Calculated properties

crystal & system & functional & remark & quadrupole coupling eQVzz/h of ⁶⁹Ga [MHz] \\
\hline
gallium mononitride (GaN) & iron on the gallium site neighboring indium on the gallium site, charge 0, spin 5/2, about Cs symmetry, nucleus: Ga with 4 N at 1.94 to 1.96 Å, 3.19 Å from the atom with the most spin, mean of 2 alike & DD-PBE0 on HSE06 geometries & the sign means little, as η is near 1 & -2.04 \\